crystal; space group; case; functional; remark; result
PdV2Te6; C2/m, #12; two-dimensional crystal, layer number N = 1; LDA; doubtful: it includes the strain energy of another functional's geometry; formation energy -0.15 eV per atom
ordered Sn0.1875Ge0.75Si0.0625; P3m1, #156; In atom occupying a Sn lattice site (site 2 of 3), site fraction 1/9; PBEsol; -; computed gap between filled and empty levels 0.000 eV